Computed values

Within r²SCAN+rVV10, Na₂SrO₂ in P3̄m1 is found to have a formation energy of -2.03 eV/atom.
Zr₂NiGe₂PS in P4/nmm was studied in DFT (r2SCAN), where its formation energy equals -1.08 eV/atom.